At the r2SCAN+rVV10 level, NH2 adsorbed on chlorinated m-HfO2(-111) (2.3 nm⁻² terminal Cl, 6.9 nm⁻² bridging Cl) (molecular adsorption, coverage 0.76 nm⁻²) shows a shortest bond from adsorbate N to surface Hf of 2.29 Å, a shortest hydrogen bond (N-H···Cl, from the adsorbate's H to the acceptor) of 2.57 Å and a largest change in N-H bond length on adsorption of -0.008 Å.